- AgCuO2 in C2/m, -2% biaxial strain in the (001) plane: PET-OMAD-S (machine-learned potential) E(ε) − E(0) 4.040 meV/atom, mean in-plane stress σ∥ (positive = tensile) -2.659 GPa
- PdNiGeSi in Pmc2₁, biaxially strained by +2% in the (001) plane: PET-MAD-S 1.6 (machine-learned potential) E(ε) − E(0) 5.820 meV/atom, mean in-plane stress σ∥ (positive = tensile) 3.214 GPa
- Ca₂SiCO₆ in R32, biaxially strained by -1.2% in the (0001) plane: DFT-PBE E(ε) − E(0) 2.015 meV/atom, mean in-plane stress σ∥ (positive = tensile) -1.801 GPa
- L10 FeNi in P4/mmm, +2% biaxial strain in the (001) plane: EAM (force field) E(ε) − E(0) 3.483 meV/atom, mean in-plane stress σ∥ (positive = tensile) 2.429 GPa